Simulation summary

| Crystal | Symmetry | Case | Theory | Remark | Static εr | experiment |
|---|---|---|---|---|---|---|
| Ca3Na3P2Sb | P-62m, No. 189 | - | r2SCAN meta-GGA | doubtful | 23.2 | - |
| MgAgCl3 | P-31m | +2.4% biaxial strain in the (11-20) plane | GGA-PBEsol | - | 6.5 | - |
| Zn5STe4 | I-4 | - | r2SCAN meta-GGA | - | 10.4 | - |
| Ba2ZnCd3O6 | C2 | - | r2SCAN meta-GGA | doubtful | 42.8 | - |
| Sr3CaSe4 | Pm-3m | - | GGA-PBEsol | - | 12.7 | - |
| TlLaNa2I6 | R3, No. 146 | under an applied pressure of 3 GPa | r2SCAN+D4 | - | 7.6 | - |
| V2Mg3O8 | Cmce, No. 64 | (001) plane strained biaxially by +0.5% | GGA-PBEsol | - | 9.6 | unstrained V2Mg3O8 (Cmce): static permittivity 9.4 (ceramic, microwave frequency) |
| NaGeCl3 | R3c, No. 161 | (0001) plane strained biaxially by +2.25% | r2SCAN meta-GGA | - | 4.6 | - |
| HfAg2LiNaS4 | P-42m, No. 111 | (001) plane strained biaxially by +1% | GGA-PBEsol | - | 6.8 | - |
| Sr2SbI | R-3m, No. 166 | - | GGA-PBEsol | doubtful | 12.9 | - |
| CdRb2GeS4 | I-4, No. 82 | - | GGA-PBEsol | - | 11.0 | - |
| Al2SrTe4 | P4/nbm, No. 125 | (110) plane strained biaxially by -3%, remaining dimensions unchanged | r2SCAN meta-GGA | - | 10.1 | - |
| MgNaAsO4 | I-4, No. 82 | - | r2SCAN+D3(BJ)-ATM | - | 4.8 | - |
| GeHfO3 | R3m, No. 160 | - | GGA-PBEsol | - | 15.2 | - |
| wurtzite ZnSe | P63mc | -4.5% biaxial strain in the (10-10) plane, other dimensions held | r2SCAN meta-GGA | - | 8.4 | unstrained ZnSe (phase not stated): static permittivity 9.12 (298 K, at 10 kHz) |
| InHHfF6 | P1, No. 1 | - | GGA-PBEsol | - | 10.2 | - |